With r²SCAN+rVV10, we obtain for orthorhombic Bi2IrO5 (Immm, No. 71) a formation energy of -1.05 eV/atom. Calculations on cubic Ge7Ru16V8Zn (Fm-3m, No. 225) with DFT-r2SCAN yield a formation energy of -0.43 eV/atom. With r²SCAN+U, we obtain for rhombohedral ordered LiBa3.5Sr0.5MnWTeO12 (R3m, No. 160) a formation energy of -2.56 eV/atom. Calculations on orthorhombic Bi2Cd2In4Mn3Te8 (Pmm2, No. 25) with r²SCAN+rVV10 yield a formation energy of -0.37 eV/atom. With DFT-r2SCAN, we obtain for cubic Ba4Nb3O12Ti (Im-3m, No. 229) a formation energy of -3.20 eV/atom. With DFT-r2SCAN, we obtain for ZnNbF6 (P21/c) a formation energy of -2.95 eV/atom. Experimentally, FeS2 (Pa-3) has a formation enthalpy of -177.9 kJ/mol, or -0.6146 eV/atom (298 K). Calculations on pyrite FeS2 (NM calculation) with r²SCAN+rVV10 yield a formation energy of -0.56 eV/atom. Calculations on ZnSnMo2O6 (R3) with r²SCAN+U yield a formation energy of -1.84 eV/atom. With r²SCAN+rVV10, we obtain for Ti2O3(SO4) (C2/m) a formation energy of -2.57 eV/atom. Calculations on GeSi2O2 (P1) with DFT-r2SCAN yield a formation energy of -1.75 eV/atom. Calculations on ZnB4Sb3 (Cmcm) with r²SCAN+rVV10 yield a formation energy of 0.26 eV/atom. With DFT-r2SCAN, we obtain for TaW7 (P4/mmm) a formation energy of -0.05 eV/atom. Calculations on NdPd3H4 (P4mm) with r²SCAN+rVV10 yield a formation energy of -0.34 eV/atom. Calculations on monoclinic AgCaLuTe3 (P21/m, No. 11) with r²SCAN+rVV10 yield a formation energy of -1.30 eV/atom. With r²SCAN+rVV10, we obtain for triclinic GeO4Sn2 (P-1, No. 2) a formation energy of -1.62 eV/atom. Calculations on orthorhombic CCa3Mn (Pmmm, No. 47) with DFT-r2SCAN yield a formation energy of -0.01 eV/atom.